Q: What does MACE-MPA-0 (machine-learned potential) give for TiCoIr (space group Imma, No. 74) (remark: doubtful: the cell and its end members may not have kept one structure)?
A: The mixing enthalpy with respect to Fd-3m TiCo2 and Fd-3m TiIr2 is -115.5 meV atom⁻¹.

Task: estimate the LDA result for a chlorine-for-sulfur substitution in 2H-tantalum disulfide (1 out of 16) (remark: doubtful: the cells may differ in a second way, such as a distortion that only some of them made, so their differences needn't come from the stated change).
Answer: mean density of states in a window of roughly ±0.4 eV centred on EF 0.518 states/eV per atom

Task: estimate the PBEsol result for neutral antisite cobalt on the magnesium sublattice in MgCoNi2C (space group P4/mmm, No. 123) (pure-element reservoirs, 30-atom supercell).
Answer: formation enthalpy 1.95 eV

Q: What does optB88-vdW give for a neutral Ir vacancy (next to 8 Ir and 4 Rh) in Ir3Rh2 (space group I4/mmm) (25-atom cell, Rh-rich) (remark: doubtful: it includes the strain energy of another functional's geometry)?
A: The formation enthalpy is 1.38 eV.

Q: What does r²SCAN give for the (0 1 0) surface of La2Mo2C3 (space group C2/m, No. 12) (3.4-Å-thick slab)?
A: The vacuum work function is 2.03 eV.

Task: estimate the BEEF-vdW result for TaTiVSnS8 (space group P2/m, No. 10).
Answer: average volume per atom 22.2 Å^3/atom

Q: What does HSE06 give for Rh4NiIn5 (space group P4/mmm)?
A: The mean density of states in a window of roughly ±0.2 eV centred on EF is 0.292 states/eV per atom.

Task: estimate the r²SCAN result for a sheet of ZnIn2S4 (remark: doubtful).
Answer: VBM depth below vacuum 4.16 eV

Q: What does r²SCAN+SOC give for a neutral Nb vacancy (6-fold site) in NbCo (space group P63/mmc) (36-atom cell, Nb-rich) (remark: doubtful: it includes the strain energy of another functional's geometry)?
A: The formation enthalpy is 2.81 eV.

Task: estimate the GFN1-xTB (tight binding) result for Si3C (space group Cmcm).
Answer: mean density of states in a window of roughly ±0.4 eV centred on EF 0.110 states/eV per atom

Q: What does PBEsol give for the (0 0 1) surface of perovskite gadolinium indate (8.3-Å-thick slab)?
A: The max. atomic spin moment ms is 6.858 μB.

Q: What does r²SCAN give for neutral antisite ruthenium on the niobium sublattice (next to 4 Nb and 4 Ru) in Nb3Ru (space group P4/mmm, No. 123) (32-atom supercell, Ru-rich conditions)?
A: The formation enthalpy is 0.50 eV.

Q: What does r²SCAN give for a neutral Pd vacancy in Cs3PdH5 (space group P4/mbm) (36-atom cell)?
A: The average nearest-neighbor outward relaxation at the defect site is -0.543 Å and the largest displacement of a host atom is 0.735 Å.

Q: What does PBEsol give for La2YRhPd2Sn3 (space group Amm2, No. 38)?
A: The mean density of states in a window of roughly ±0.2 eV centred on EF is 0.462 states/eV per atom, the Voigt–Reuss–Hill shear modulus is 42.61 GPa, the VRH Young's modulus is 112.1 GPa, the VRH Poisson's ratio is 0.316, the longitudinal sound velocity vl (polycrystalline) is 4.284 km s⁻¹ and the aggregate shear-wave velocity VS is 2.224 km s⁻¹.

Task: estimate the r²SCAN result for the (11-20) surface of CoAg2Cu (space group R3m) (8.1 Å film).
Answer: vacuum work function 4.11 eV

Q: What does HSE06 give for P substituting for B in Ru7B3 (space group P63mc) (8.33% P)?
A: The mean density of states in a window of roughly ±0.4 eV centred on EF is 0.636 states/eV per atom.